r²SCAN predicts that ZrNi4Sn (F-43m) has a mean density of states in a window of roughly ±0.4 eV centred on E$_F$ of 0.833 states/eV per atom.